HSE06 run on Mg₄MnSTe₄ in I4̄, (100) slab, film 14.7 angstroms in thickness finished: theoretical E_gap = 1.7 eV
HSE06 run on AsIn₆P₄Sb in C2, neutral P vacancy (site 1 of 4), calculated in a cell of 36 atoms finished: theoretical widest gap in the density of states around EF = 0.352 eV, theoretical energy of the lowest unoccupied state relative to the highest occupied state = 0.000 eV
PBEsol run on Au₃Si₂Sr in P1̄, Ga substitutional on Si (6-fold site), 1-in-8 replacement finished: substitution energy E_sub = -0.2 eV
r²SCAN run on As₂AuIn in C2/m, (010) slab, film 5.5 angstroms in thickness finished: theoretical E_gap = 0.0 eV
HSE06 run on HfSi₂Ti₂ in P4/mbm, neutral Hf-on-Ti antisite defect, 30-atom cell, chemical potentials of the pure elements (remark: doubtful: it includes the strain energy of another functional's geometry) finished: formation enthalpy = 0.1 eV
HSE12s run on MnPPd in P4/nmm, (100) slab, film 5.4 angstroms in thickness (remark: doubtful: it includes the strain energy of another functional's geometry) finished: E_surf = 0.0 J/m2
r2SCAN+rVV10+SOC run on Hf₃SSe₇Zr in P3m1, Bi substitutional on Se (site 7 of 7), 1-in-21 replacement (remark: doubtful: it includes the strain energy of another functional's geometry) finished: substitution energy E_sub = 3.0 eV
PET-OMat-S (machine-learned potential) run on Co₃NiSi₄Zr₄ in Pm finished: transverse sound velocity vt of the polycrystalline aggregate = 3.635 km s⁻¹, θD from elastic constants = 489.3 K